DFT results

Q: What does r2SCAN+rVV10 give for CsYSe4 (#125)?
A: The highest phonon frequency is 267 cm-1, the mean phonon frequency is 125 cm-1, the Debye temperature of the mean phonon frequency is 240 K, the widest phonon gap is 50 cm-1, the zero point energy is 23.3 meV/atom and the isochoric specific heat at 298 K is 0.268 J/(g K).

Q: What does r2SCAN+rVV10 give for Cs3Rb2NpS6 (#12)?
A: The highest phonon frequency is 339 cm-1.

Task: estimate the r2SCAN+rVV10 result for BiAsSe (#62) (remark: may be too low, without LO-TO splitting).
Answer: highest phonon frequency 251 cm-1

Q: What does r²SCAN give for KNaSi2O5 (#14)?
A: The highest phonon frequency is 1163 cm-1, the highest longitudinal phonon frequency at gamma is 1163 cm-1, the mean phonon frequency is 445 cm-1, the Debye temperature of the mean phonon frequency is 853 K, the widest phonon gap is 137 cm-1 and the zero point energy is 82.7 meV/atom.

Q: What does r2SCAN+rVV10 give for Ba2ZnAs2 (#72)?
A: The highest phonon frequency is 206 cm-1, the highest longitudinal phonon frequency at gamma is 200 cm-1, the mean phonon frequency is 112 cm-1, the Debye temperature of the mean phonon frequency is 215 K, the widest phonon gap is 0 cm-1 and the zero point energy is 20.8 meV/atom.

Task: estimate the r²SCAN result for Hf2ZrN2 (R-3m).
Answer: highest phonon frequency 524 cm-1, mean phonon frequency 286 cm-1, Debye temperature of the mean phonon frequency 549 K, widest phonon gap 177 cm-1, zero point energy 53.2 meV/atom and isochoric specific heat at 298 K 0.217 J/(g K)

In the lab, Pb0.50Sn0.50Te (alloy, NaCl type, Fm-3m) shows a Debye temperature of 181.7 K (6.8e+19 carriers per cm³, from elastic constants).
Q: What does r2SCAN+rVV10 give for PbSnTe2 (R3m)?
A: The highest phonon frequency is 145 cm-1, the highest longitudinal phonon frequency at gamma is 143 cm-1, the mean phonon frequency is 78 cm-1, the Debye temperature of the mean phonon frequency is 149 K, the widest phonon gap is 0 cm-1 and the zero point energy is 14.4 meV/atom.

Q: What does r²SCAN give for Tb3NS3 (Pnma)?
A: The highest phonon frequency is 623 cm-1, the highest longitudinal phonon frequency at gamma is 623 cm-1, the mean phonon frequency is 217 cm-1, the Debye temperature of the mean phonon frequency is 417 K, the widest phonon gap is 109 cm-1 and the zero point energy is 40.4 meV/atom.